DFT results

With revPBE+D3(BJ), we obtain for a free-standing 2D crystal of ordered AlSe0.5S0.5 (bilayer, 180° twist, Se on top of S) (remark: doubtful) a valence band maximum below the vacuum level of 5.89 eV. Calculations on a free-standing 2D crystal of Bi2Te2S (2L, parallel orientation, Te eclipsing Te) with RPBE+D3 yield a valence band maximum below the vacuum level of 5.25 eV. With r2SCAN+rVV10, we obtain for a free-standing 2D crystal of ScSbSeTe2 (remark: doubtful) a valence band maximum below the vacuum level of 6.00 eV. Calculations on a free-standing 2D crystal of InS (bilayer, 180° twist, S above a hollow site) with BLYP yield a valence band maximum below the vacuum level of 5.87 eV. Calculations on a free-standing 2D crystal of PbBr2 (2L, parallel orientation, Br eclipsing Br) with rev-vdW-DF2 yield a valence band maximum below the vacuum level of 7.11 eV. With PBE+D3(BJ), we obtain for a free-standing 2D crystal of ordered In0.5Ga0.5S0.5Se0.5 (bilayer, 180° twist, Se on top of S) (remark: doubtful) a valence band maximum below the vacuum level of 5.84 eV. With HSE06, we obtain for a free-standing 2D crystal of MoSeTe (bilayer, 180° twist, Se on top of Te) (remark: doubtful) a valence band maximum below the vacuum level of 4.50 eV. Calculations on a free-standing 2D crystal of ordered In0.5Ga0.5Se0.5Te0.5 (bilayer, 0° twist, Te atop In) with LDA (remark: doubtful) yield a valence band maximum below the vacuum level of 5.64 eV. Calculations on a free-standing 2D crystal of GeBrI with PBE (remark: doubtful) yield a valence band maximum below the vacuum level of 6.41 eV. With MS2, we obtain for a free-standing 2D crystal of MoTe2 (two monolayers stacked with a 180° twist, tellurium above tellurium) a valence band maximum below the vacuum level of 5.01 eV. With r2SCAN+D3(BJ), we obtain for a free-standing 2D crystal of WSTe (remark: doubtful) a valence band maximum below the vacuum level of 4.42 eV. With LDA, we obtain for a sheet of PtO2 (two layers, turned 180°, O over O) a valence band maximum below the vacuum level of 6.93 eV. Calculations on a free-standing 2D crystal of MoS2 (bilayer, 180° twist, S on top of Mo) with HSE06 yield a valence band maximum below the vacuum level of 5.85 eV. Calculations on a free-standing 2D crystal of WSeTe (bilayer, 0° twist, Te atop Se) with HSE06 (remark: doubtful) yield a valence band maximum below the vacuum level of 5.67 eV. With HSE06+D3(BJ)-ATM, we obtain for a free-standing 2D crystal of HfSe2 (2L, θ = 180°, Se aligned over a deeper Se atom) (remark: doubtful) a valence band maximum below the vacuum level of 5.94 eV. Calculations on a sheet of Bi2Te3 (two layers, parallel, Te over Bi) with HSE06 yield a valence band maximum below the vacuum level of 5.27 eV.